HSE run on MgCdZn2Te4 in I-42m finished: formation energy = -0.70 eV per atom
r²SCAN run on tetragonal MnPt8 in I4/mmm finished: formation energy = -0.24 eV per atom
r²SCAN run on tetragonal AlTiN2 in P4/mmm finished: formation energy = -1.52 eV per atom
r²SCAN run on cubic Ti6PdZn in Pm-3 finished: formation energy = -0.23 eV per atom
r²SCAN run on tetragonal Ba5Sb2O2 in P4/mmm finished: formation energy = -1.97 eV per atom
r²SCAN run on SrRh2Si2 in I4/mmm finished: formation energy = -0.98 eV per atom
r²SCAN+rVV10 run on rhombohedral BaGa in R-3m finished: formation energy = -0.48 eV per atom
PBE0 run on Zr3SiO8 in I-42m finished: formation energy = -3.40 eV per atom
r²SCAN+rVV10 run on triclinic NbBrCl4 in P-1 finished: formation energy = -1.46 eV per atom
r²SCAN+rVV10 run on orthorhombic La3SbS6 in Cmc2_1 finished: formation energy = -1.94 eV per atom
GGA-PBEsol run on theta-Al2O3 finished: formation energy = -3.06 eV per atom; vs measured: Al2O3 (rhombohedral, R-3c): formation enthalpy -1675.7 kJ/mol, or -3.4735 eV/atom (298 K)
r²SCANh run on cubic Sr24Sn3CO32 in Pm-3m finished: formation energy = -2.58 eV per atom